{"formula": "B27 TiSi", "case": "+1.2% shear, axes [001] and [100]", "xc": "DFT (PBEsol)", "mean density of states in a window of roughly ±0.2 eV centred on EF [states/eV per atom]": 0.299, "strain energy Es [meV atom⁻¹]": 0.670, "shearing stress (τ) [GPa]": 1.227}
{"formula": "Co2Ir3Al4", "sg": "Pmmm", "case": "spins parallel", "xc": "DFT-LDA", "magnetic moment [μ_B/atom]": 0.38}
{"formula": "In₂CuAsSe₂", "sg": "I4̄m2, no. 119", "xc": "r²SCAN-L", "V/N [Å^3/atom]": 26.2}
{"formula": "InB₂N₃", "sg": "P6₃/m, no. 176", "xc": "rVV10", "computed direct band gap [eV]": 2.130}
{"formula": "AlLuB₂O₆", "sg": "R3̄, no. 148", "xc": "r2SCAN meta-GGA", "isotropic shear modulus μ (Hill approximation) [GPa]": 98.27, "modulus of elasticity (Hill average) [GPa]": 251.6, "elastic stiffness constant C11 [GPa]": 406.8, "elastic stiffness constant C12 [GPa]": 134.6, "elastic stiffness constant C13 [GPa]": 112.1}
{"formula": "SiN2", "sg": "Pa-3", "case": "-2.4% uniaxial strain along [001]", "xc": "GFN1-xTB (tight binding)", "strain energy Es [meV atom⁻¹]": 9.739, "applied uniaxial stress (σ > 0 for tension) [GPa]": -17.35}
{"formula": "silver tantalum fluoride AgTaF₆", "sg": "P4₂/mcm, no. 132", "xc": "r2SCAN meta-GGA", "elastic stiffness constant C33 [GPa]": 51.78, "elastic stiffness constant C44 [GPa]": 1.01, "VRH Poisson's ratio": 0.452}
{"formula": "MoSnSSe₃", "sg": "Pm, no. 6", "xc": "rev-vdW-DF2", "mean density of states in a window of roughly ±0.2 eV centred on EF [states/eV per atom]": 0.367}
{"formula": "vanadium zinc aluminum carbide V₄ZnAlC₂", "sg": "P6̄m2, no. 187", "case": "uniaxially strained by +1% along [11̄00]", "xc": "r²SCAN+D3(BJ)", "V/N [Å^3/atom]": 11.7}
{"formula": "SrAsH", "sg": "R3m, no. 160", "case": "(0001) biaxial strain, ε = +1.5%", "xc": "B1WC", "computed direct band gap [eV]": 2.339, "median of the energy distribution of optical transitions [eV]": 5.347}
{"formula": "lead tin zinc selenide Pb₂SnZnSe₄", "sg": "Pm, no. 6", "xc": "DFT (PBEsol)", "E_form [eV per atom]": -0.37}
{"formula": "Ga7AlTe2Se6", "sg": "P3m1", "xc": "MN12-SX", "computed bandgap [eV]": 1.48}
{"formula": "InPSTe2", "sg": "Imm2", "case": "at 0.5 GPa", "xc": "OFR2", "remark": "doubtful", "mean density of states in a window of roughly ±0.2 eV centred on EF [states/eV per atom]": 0.351}
{"formula": "niobium silicide Nb₅Si₃", "sg": "I4/mcm, no. 140", "case": "(110) biaxial strain, ε = -3.6%", "xc": "DFT (PBEsol)", "mean density of states in a window of roughly ±0.4 eV centred on EF [states/eV per atom]": 0.428, "strain energy Es [meV atom⁻¹]": 56.91, "average in-plane normal stress (+ tensile, − compressive) [GPa]": -16.84}
{"formula": "potassium tantalum oxide KTaO₂", "sg": "R3m, no. 160", "xc": "DFT (PBEsol)", "remark": "without LO-TO splitting", "highest phonon wavenumber at q = 0 (without LO–TO splitting) [cm^-1]": 619}
{"formula": "ordered InBr₁.₅I₁.₅", "sg": "P6̄, no. 174", "case": "external pressure of 3 GPa", "xc": "HSE06+D3(BJ)", "computed bandgap [eV]": 2.37}